HSE06 on r²SCAN geometries predicts that an In atom (bonded to 6 O; 3.80 Å from the defect) at an O vacancy (charge 0; the missing O was bonded to 1 In, 2 Ga and 1 Zn; nearest metals In at 1.2 Å, Ga at 1.7 Å, Ga at 2.3 Å, Zn at 2.6 Å and In at 3.6 Å) in melt-quenched amorphous InGaZnO$_{4}$ (quench rate 270 K/ps) (remark: such values missed their lab check, which had only other elements; a learned potential made the glass) has an indium-115 quadrupolar coupling C_Q of -204 MHz.